Simulation summary

At the r2SCAN meta-GGA level, Ca1 Ga1 In2 Pd4 (R-3m) shows an electric field gradient (EFG) V_zz at calcium nuclei of -1.24 ×10²¹ V/m², a Ca quadrupolar asymmetry parameter η_Q of 0.00, a magnitude of the Ca quadrupole coupling constant of 1.23 MHz, a Ca NQR frequency ν_NQR (highest line) of 0.263 MHz, an electric field gradient (EFG) V_zz at indium nuclei of 10.3 ×10²¹ V/m² and an In quadrupolar asymmetry parameter η_Q of 0.00.
At the r²SCAN+rVV10 shifted to the HSE06 gap level, Cs1 P1 S4 Zn1 (P21/m) shows an energy at which direct absorption first reaches 1 per micrometre of 4.01 eV, a computed absorption onset energy minus bandgap of 0.60 eV, an energy at which direct absorption first reaches 10 per micrometre of 4.88 eV, an α at 589 nm (direct transitions only) of 0.00 per μm and a η_max of an ideal 0.5 μm thick solar cell (direct transitions only) of 0.2 %.
According to r²SCAN+rVV10, Ce3 Hg1 K3 Se8 (C2/m) has a cerium 5d density of states at the Fermi energy per eV per cerium atom of 0.003, a cerium 4f density of states at the Fermi energy per eV per cerium atom of 3.69, a mercury 5d density of states at the Fermi energy per eV per mercury atom of 0.001 and a selenium 4p density of states at the Fermi energy per eV per selenium atom of 0.005.
At the r2SCAN meta-GGA level, Ag1 Au2 Ca2 In3 Y1 (Amm2) shows an electric field gradient (EFG) V_zz at calcium nuclei of 1.02 ×10²¹ V/m², a Ca quadrupolar asymmetry parameter η_Q of 0.67, a magnitude of the Ca quadrupole coupling constant of 1.01 MHz, a Ca NQR frequency ν_NQR (highest line) of 0.206 MHz, an electric field gradient (EFG) V_zz at yttrium nuclei of 3.03 ×10²¹ V/m² and an Y quadrupolar asymmetry parameter η_Q of 0.41.
At the r2SCAN meta-GGA level, Eu1 In4 (C2/m) shows a 5p-projected electron count per In site in the occupied bands of 2.0 and an occupied In 5p band center relative to the Fermi level of -3.01 eV.
At the r²SCAN+rVV10 level, Au1 Bi2 Cs1 K4 (P63/mmc) shows a 6s-projected electron count per Bi site in the occupied bands of 1.8, a bismuth 6s band centre (filled states only, valence band top at zero) of -9.63 eV, a 6p-projected electron count per Bi site in the occupied bands of 4.5 and a bismuth 6p band centre (filled states only, valence band top at zero) of -0.75 eV.
At the r2SCAN meta-GGA level, Ba7 O2 Tl3 (Cmmm) shows a 2p-projected electron count per O site in the occupied bands of 5.3 and an occupied O 2p band center relative to the Fermi level of -3.77 eV.
At the r2SCAN meta-GGA level, Ag7S2F2 (C2/m) shows an unscreened Drude plasma energy of 2.26 eV, a smallest principal Drude plasma energy ħω_p of 1.06 eV, an onset of interband transitions of 0.88 eV, a total solar absorptance of an opaque surface of 71 %, a visible light transmittance of a 10 nm film of 57 % and a width of the hyperbolic frequency range of 0.65 eV.
At the r2SCAN meta-GGA level, P2 V1 (C2/m) shows an average Bader volume of V of 8.7 Å3 and an average Bader volume of P of 16.1 Å3.
According to r²SCAN+rVV10, Ba3 P4 Pd1 (Immm) has a volume-normalised absorption cross-section of a small spherical particle in water over 400–700 nm of 12 μm²/μm³ and a volume-normalised absorption cross-section of a small spherical particle in water over 700–1350 nm of 3.9 μm²/μm³.
According to r²SCAN+rVV10 shifted to the HSE06 gap, Ba1 O8 Pu1 Te2 (C2/m) has an energy at which direct absorption first reaches 1 per micrometre of 2.92 eV, a computed absorption onset energy minus bandgap of 0.09 eV, an energy at which direct absorption first reaches 10 per micrometre of 3.85 eV, an α at 589 nm (direct transitions only) of 0.00 per μm and a η_max of an ideal 0.5 μm thick solar cell (direct transitions only) of 4.5 %.
At the HSE06 hybrid DFT level, As3 Ni4 Sb1 Sr2 (P-4m2) shows a computed electronic band gap of 0.00 eV.